With DFT-HSE06, we obtain for near-interfacial V_O in an amorphous ZrO2/SiO2 bilayer, both layers amorphous (4.7 Å deep in the a-ZrO2 layer measured from interface 2, bonded to 2 Zr) (remark: one site in one model; a metastable level; the glass itself may hold the carrier; this method missed its lab check) a thermodynamic transition level ε(+1/0) relative to the valence band maximum of amorphous ZrO2 of 4.29 eV, a CTL (+1/0) depth below the a-ZrO2 CBM of 0.77 eV, a thermodynamic transition level ε(+1/0) relative to the valence band maximum of amorphous SiO2 of 4.83 eV and a CTL (+1/0) depth below the a-SiO2 CBM of 2.64 eV.
With DFT-r2SCAN, we obtain for interstitial H near the interface of amorphous ZrO2 on amorphous Al2O3 (0.3 Å into the amorphous Al2O3 from interface 2, bonded to 1 O at charge +1, bonded to 2 Zr at charge -1) (remark: one site in one model; one charge is only metastable; the H stays a proton, with its electrons on the stack's own atoms; the same calculation in HSE06 missed its lab check) a thermodynamic transition level ε(+1/0) relative to the valence band maximum of amorphous ZrO2 of 4.24 eV.